According to PBE, MoGeSi (I4mm) (-1.2% biaxial strain in the (110) plane) (remark: doubtful) has a DOS within ~0.2 eV of E_F of 0.105 states/eV per atom.